crystal  space group  system  theory  remark  ε(0)  experimental value
KLuO2  P63/mmc  -  r2SCAN+D3(BJ)-ATM  -  12.8  -
InGaB2N4  Amm2  uniaxially strained by +1.2% along [010]  r2SCAN+D3(BJ)-ATM  -  36.1  -
Li4HfPtO6  C2  -  PBEsol  -  20.0  -
Li2RbPSe4  I-42m  -  PBEsol  -  8.0  -
BeCdGeS4  I-4  -  r2SCAN  -  9.0  -
TlHF2  R-3m  uniaxial ε_[0001] = +1%, ε_⊥ = 0  PBEsol  doubtful: two programs disagree under PBEsol  15.9  -
BaLa2SnO6  R3  -  PBEsol  -  18.9  -
FrInO2  I-42d  -  r2SCAN  -  12.6  -
8H-SiC  -  external pressure of 6 GPa  r2SCAN+D4  -  9.8  SiC (α, 6H, P63mc) at ambient pressure: static permittivity 10.2
elpasolite K2LiAlH6  -  +0.8% (001) biaxial strain  r2SCAN  -  9.2  -
Be3ZnSe4  P-43m  -  r2SCAN+D3(BJ)  -  8.0  -
ScIn3S6  R3  -  r2SCAN  -  19.8  -
In2Al3PAs4  I-4m2  -  r2SCAN  -  11.7  -
Na2ScSbTe4  P2/m  -  r2SCAN  -  29.7  -
YSc5WO12  P1  -1% (001) biaxial strain  r2SCAN  -  27.1  -
Rb2NaTiOF5  I4mm  -  r2SCAN+D3(BJ)  -  6.5  -
CsRbAgSb  Ama2  +3% (001) biaxial strain  PBEsol  doubtful  13.4  -
Mg2Be3S2Se3  R3m  -  r2SCAN  -  7.7  -
LuNbO4  P2/c  -  r2SCAN+D3(BJ)-ATM  -  17.5  LuNbO4 (C2/c): static permittivity 17.4 (ceramic, microwave frequency (GHz))
wolframite-type ScNbO4  P2/c  +2% uniaxial strain along [001]  r2SCAN  -  27.0  -
CsScS2O8  P-3m1  -  PBEsol  -  7.6  -
GaAl3BP5  R3m  -2% (0001) biaxial strain  PBEsol  doubtful  11.1  -
Mg2CdZnSeS3  Pm  -  r2SCAN  -  7.8  -
Na3TeF  Pm-3m  external pressure of 4 GPa  r2SCAN  -  7.4  -